Calculated properties

The band of the O-H stretch of hydrogen-bonded OH bonded to Ge (the higher in wavenumber of 2 such; one mode per cell) at the reacting site before the step Ge-O-H* + Hf(NMe2)4 → Ge-O-Hf(NMe2)3* + HNMe2 (earlier: GeCl4 binds at O-H and loses Cl as HCl, then H2O replaces the grafted group's Cl with OH, releasing HCl (three times)) on hydroxylated α-cristobalite SiO$_2$(101) (single silanols, 4.9 OH/nm²) (1.6 nm² cell) was studied in rev-vdW-DF2 (remark: such values missed their lab check in r2SCAN+rVV10), where its harmonic vibrational wavenumber ν̃ equals 3367 cm⁻¹.